According to HSE06 hybrid DFT, FeGeF4 (space group Pmn21) has a computed band gap of 4.18 eV.
According to HSE06 hybrid DFT, Ca3GeSi2O9 (space group P-1, No. 2) has a computed band gap of 6.26 eV.
At the r2SCAN meta-GGA level, SrRhPdAs2 (space group I-4m2, No. 119) shows a computed band gap of 0.00 eV.
According to r2SCAN+U, Rb3Cu2CoCl9 (space group P-3m1, No. 164) has a computed band gap of 0.00 eV.
At the HSE06 hybrid DFT level, PtSbAs (space group P213, No. 198) shows a computed band gap of 0.35 eV.
At the r2SCAN meta-GGA level, Ca3Ag2Si4O14 (space group C2/c) shows a computed band gap of 1.28 eV.
At the HSE06 hybrid DFT level, LaPd9Au3 (space group C2/m, No. 12) shows a computed band gap of 0.00 eV.
According to HSE06 hybrid DFT, Ba3B2Se6 (space group C2/m, No. 12) has a computed band gap of 2.55 eV.